## MgY3Ir2RhZn2 in Amm2, neutral Zn-on-Rh antisite, 36-atom cell
GGA-PBEsol results
D(E) averaged from about 0.4 eV below to about 0.4 eV above E_F: 0.543 states/eV per atom

## Mg4Pt2Ag in R-3m, rhombohedral, neutral interstitial H atom, 28-atom cell
TM results
D(E) averaged from about 0.4 eV below to about 0.4 eV above E_F: 0.333 states/eV per atom

## Hf2TaNbO8 in Cmm2, orthorhombic, neutral missing O atom (site 3 of 4), 24-atom cell
GGA-PBEsol results
D(E) averaged from about 0.4 eV below to about 0.4 eV above E_F: 0.358 states/eV per atom

## CuSbTe in P213, cubic
v2-sregTM results
D(E) averaged from about 0.4 eV below to about 0.4 eV above E_F: 0.518 states/eV per atom

## L1₁-ordered PtCu
N12 results
D(E) averaged from about 0.4 eV below to about 0.4 eV above E_F: 0.490 states/eV per atom

## Fe5Al8 in I-43m, cubic
HSEsol results
D(E) averaged from about 0.4 eV below to about 0.4 eV above E_F: 0.316 states/eV per atom
spin polarisation near the Fermi level: -18.76 %
maximum site-projected spin moment: 2.654 μB

## PdTeI in P42/mmc, tetragonal, Br replacing Te, 1 in 8
r²SCAN results
D(E) averaged from about 0.4 eV below to about 0.4 eV above E_F: 0.439 states/eV per atom

## Cu3SbTe4 in Pmn21, orthorhombic, Bi replacing Sb, 1 in 4
GGA-PBEsol results
D(E) averaged from about 0.4 eV below to about 0.4 eV above E_F: 0.454 states/eV per atom